DFT results

Crystal, Symmetry, Theory, Remark, Top optical phonon [cm⁻¹]
MnTi2(PO4)3, R-3c, r2SCAN+U, has imaginary modes; without LO-TO splitting, 1071
PbZrS3, Pnma, r²SCAN, without LO-TO splitting, 335
Sr2CrO3Br, "P4/nmm, #129", r2SCAN+U+rVV10, without LO-TO splitting, 674
scheelite LuNbO4, "I4_1/a, #88", r²SCAN, without LO-TO splitting, 799